Computed values

* Ca2TiS2Se2 (I4/mmm): r2SCAN+rVV10 average DOS within approximately ±0.2 eV of the Fermi level 0.160 states/eV per atom
* SnWS2Se2 (C2/m): DFT (LDA) average DOS within approximately ±0.2 eV of the Fermi level 0.438 states/eV per atom
* NiAu5In2 (Pmm2): DFT-PBEsol average DOS within approximately ±0.2 eV of the Fermi level 0.392 states/eV per atom
* Y5NiTe4 (I4/m): vdW-DF3-opt2 average DOS within approximately ±0.2 eV of the Fermi level 0.765 states/eV per atom
* Nb8Cd (I4/mmm): r2SCAN+D3(BJ)-ATM average DOS within approximately ±0.2 eV of the Fermi level 0.977 states/eV per atom
* SrIn (P6_3/mmc): DFT (LDA) (remark: doubtful) average DOS within approximately ±0.2 eV of the Fermi level 0.646 states/eV per atom
* Mo3Rh2Ni (P-6m2): DFT-HSE06 average DOS within approximately ±0.2 eV of the Fermi level 0.724 states/eV per atom
* ScWO4 (Cmmm): DFT-PBEsol average DOS within approximately ±0.2 eV of the Fermi level 0.342 states/eV per atom, Voigt–Reuss–Hill shear modulus 88.27 GPa, VRH Young's modulus 232.8 GPa, Hill-averaged Poisson ratio 0.319, polycrystalline P-wave velocity 6.858 km/s, vt (polycrystal) 3.539 km/s
* MgZnSn (P6_3/mmc): DFT (LDA) average DOS within approximately ±0.2 eV of the Fermi level 0.317 states/eV per atom
* Sn2PSe2 (R-3m), +1.6% uniaxial strain along [11-20], other dimensions held: MS0 average DOS within approximately ±0.2 eV of the Fermi level 0.219 states/eV per atom
* CuAuInSn2 (P3m1): DFT-PBEsol average DOS within approximately ±0.2 eV of the Fermi level 0.417 states/eV per atom
* SrMgNi4Sn2 (R-3m), in the SrMgPd4Sn2 lattice: OFR2 (remark: doubtful: a control may not isolate what it is meant to, or may not be quite as described) average DOS within approximately ±0.2 eV of the Fermi level 0.654 states/eV per atom
* TiAgAl3 (P3m1), pressure: 20 GPa: OFR2 average DOS within approximately ±0.2 eV of the Fermi level 0.544 states/eV per atom
* LaAlC (Cmcm): rMS-RPBEl average DOS within approximately ±0.2 eV of the Fermi level 0.182 states/eV per atom
* SrPdNiAl5 (Imm2): DFT-PBEsol average DOS within approximately ±0.2 eV of the Fermi level 0.334 states/eV per atom, Voigt–Reuss–Hill shear modulus 50.77 GPa, VRH Young's modulus 126.6 GPa, Hill-averaged Poisson ratio 0.247, polycrystalline P-wave velocity 5.799 km/s, vt (polycrystal) 3.361 km/s
* TlOI (Pmmn): DFT (LDA) average DOS within approximately ±0.2 eV of the Fermi level 0.120 states/eV per atom, Voigt–Reuss–Hill shear modulus 15.26 GPa, VRH Young's modulus 40.72 GPa, Hill-averaged Poisson ratio 0.334
* Ti2VSi3 (Amm2), (010) plane strained biaxially by +1%, remaining dimensions unchanged: DFT (LDA) average DOS within approximately ±0.2 eV of the Fermi level 0.642 states/eV per atom, ΔE vs. the undeformed cell 2.857 meV per atom, mean in-plane stress σ∥ (positive = tensile) 3.390 GPa
* YNiAlGa (Cmc2_1): MS-B86bl average DOS within approximately ±0.2 eV of the Fermi level 0.401 states/eV per atom
* BaLuCuFeO5 (P4mm): DFT (LDA) (remark: not the ground state) average DOS within approximately ±0.2 eV of the Fermi level 0.418 states/eV per atom, spin polarization ratio near the Fermi energy -32.36 %, max. atomic spin moment ms 3.078 μB
* W2Ta2C3 (C2/m): HSE03 average DOS within approximately ±0.2 eV of the Fermi level 0.269 states/eV per atom
* RhPt6Ag3 (P3m1): TM average DOS within approximately ±0.2 eV of the Fermi level 1.073 states/eV per atom, spin polarization ratio near the Fermi energy 1.17 %, max. atomic spin moment ms 0.411 μB
* NbAuMg (P6_3/mmc): DFT-PBEsol average DOS within approximately ±0.2 eV of the Fermi level 0.834 states/eV per atom, Voigt–Reuss–Hill shear modulus 38.51 GPa, VRH Young's modulus 105.2 GPa, elastic constant C11 196.1 GPa, elastic constant C12 106.4 GPa, elastic constant C13 78.09 GPa
* BaAl2NbO6 (I-42m): DFT-PBEsol average DOS within approximately ±0.2 eV of the Fermi level 0.587 states/eV per atom
* Hg2Mn2SeTe3 (P3m1): WC average DOS within approximately ±0.2 eV of the Fermi level 0.066 states/eV per atom, spin polarization ratio near the Fermi energy 33.20 %, max. atomic spin moment ms 4.257 μB